First-principles data

crystal; space group; system; experiment; functional; calculated band gap [eV]
trigonal P2 Pd3 S8; P-3m1; biaxially strained by -0.5% in the (0001) plane; unstrained P2 Pd3 S8 (P-3m1): optical gap = 2.2 eV (approximate value); rev-vdW-DF2; 1.34
orthorhombic Al7 Co1 Ti4; Imm2; -; -; PBEsol; 0.00
pyrite-type MgTe2; Pa-3; biaxially strained by +1.5% in the (111) plane; -; r2SCAN; 1.43
orthorhombic N2 Ta1 W1; Pmm2; -; -; LAK; 0.00